Simulation summary

At the r²SCAN level, a free-standing 3.07 nm thick (111) film of CoSi2 in Fm-3m (30 atomic layers, both faces Si-terminated and cut 0.77 Å above the next Co layer) shows an optimized spacing between layers 1 and 2, counted from the top surface of 0.653 Å, an optimized spacing between layers 2 and 3, counted from the top surface of 0.770 Å and an optimized spacing between layers 3 and 4, counted from the top surface of 1.519 Å.
According to r²SCAN, a freestanding 0.63-nm-thick (110)-oriented thin film of cubic ruthenium aluminide (RuAl) in Pm-3m (3 atomic layers thick, top surface covered by an ordered oxygen overlayer at 7.9 atoms nm⁻²) (remark: magnetic here, unlike the bulk, perhaps spuriously) has an optimized spacing between layers 1 and 2, counted from the top surface of 2.162 Å and an optimized spacing between layers 2 and 3, counted from the top surface of 2.086 Å.
At the r²SCAN level, a freestanding 0.46-nm-thick (110)-oriented thin film of orthorhombic titanium disilicide (TiSi2) in Cmcm (8-atomic-layer slab with two Si-terminated surfaces, each cleaved 0.40 Å above the underlying Si layer) shows an optimized spacing between layers 1 and 2, counted from the top surface of 0.462 Å, an optimized spacing between layers 2 and 3, counted from the top surface of 0.644 Å and an optimized spacing between layers 3 and 4, counted from the top surface of 0.211 Å.
At the r²SCAN level, a freestanding 0.66-nm-thick (111)-oriented thin film of cubic metallic rhodium (Rh) in Fm-3m (3 monolayers) shows an optimized spacing between layers 1 and 2, counted from the top surface of 2.135 Å and an optimized spacing between layers 2 and 3, counted from the top surface of 2.135 Å.
At the r²SCAN level, a free-standing 1.91 nm thick (111) film of Au in Fm-3m (8 atomic layers) shows an optimized spacing between layers 1 and 2, counted from the top surface of 2.412 Å, an optimized spacing between layers 2 and 3, counted from the top surface of 2.367 Å and an optimized spacing between layers 3 and 4, counted from the top surface of 2.367 Å.
According to PBEsol, a freestanding 0.8-nm-thick (110)-oriented thin film of cubic cobalt aluminide (CoAl) in Pm-3m (4 atomic layers thick, top surface covered by an ordered hydrogen overlayer at 8.9 atoms nm⁻²) has an optimized spacing between layers 1 and 2, counted from the top surface of 2.018 Å, an optimized spacing between layers 2 and 3, counted from the top surface of 1.988 Å and an optimized spacing between layers 3 and 4, counted from the top surface of 2.009 Å.
According to r²SCAN, a freestanding 3.93-nm-thick (100)-oriented thin film of cubic copper (Cu) in Fm-3m (22 monolayers) has an optimized spacing between layers 1 and 2, counted from the top surface of 1.737 Å, an optimized spacing between layers 2 and 3, counted from the top surface of 1.805 Å and an optimized spacing between layers 3 and 4, counted from the top surface of 1.801 Å.